We ran r2SCAN on argon at an interstitial site in Al2 Au1 (space group No. 225) (another low site, Ar takes a site of Al and pushes that atom out, Ar next to 4 Au and 7 Al, host Al displaced off the lattice sites, 0.39 Å from the nearest ideal Al site) and found that its Ar vibrational energy ħω (lowest of three modes, frozen host lattice) is 15 meV, its second-lowest of the three local vibrational mode energies of Ar (host atoms fixed) is 20 meV and its energy of the highest of the three local vibrational modes of Ar in a frozen host lattice is 33 meV. We ran r2SCAN on Ar bound to the Al vacancy in Al1 C1 Ti2 (space group No. 194) (Ar next to 6 Ti and 6 Al) and found that its Ar vibrational energy ħω (lowest of three modes, frozen host lattice) is 15 meV, its second-lowest of the three local vibrational mode energies of Ar (host atoms fixed) is 23 meV and its energy of the highest of the three local vibrational modes of Ar in a frozen host lattice is 23 meV. We ran r2SCAN on Arᵢ diffusion in O2 Ru1 (space group No. 136) (at the highest saddle for diffusion along [001], Ar next to 6 O and 6 Ru) (remark: run without spin, though r2SCAN would give the crystal moments) and found that its lower vibrational energy ħω of Ar perpendicular to the migration path (host atoms fixed) is 40 meV and its ħω of Ar (stiffer of two modes perpendicular to the path, fixed host) is 49 meV. We ran r2SCAN on interstitial Ar in OsAl (space group Pm-3m) (most stable site, Ar next to 4 Al and 2 Os, host Os displaced off the lattice sites) and found that its Ar vibrational energy ħω (lowest of three modes, frozen host lattice) is 29 meV, its second-lowest of the three local vibrational mode energies of Ar (host atoms fixed) is 30 meV and its energy of the highest of the three local vibrational modes of Ar in a frozen host lattice is 51 meV. When Arᵢ diffusion in Al1 N2 Ti1 (space group No. 141) (at rest Ar takes a site of N and pushes that atom out, at the highest saddle for diffusion within the (001) plane, Ar next to 2 Al and 4 N and 2 Ti, host Al/N displaced off the lattice sites) is calculated with r2SCAN, the lower vibrational energy ħω of Ar perpendicular to the migration path (host atoms fixed) is 48 meV and the ħω of Ar (stiffer of two modes perpendicular to the path, fixed host) is 53 meV.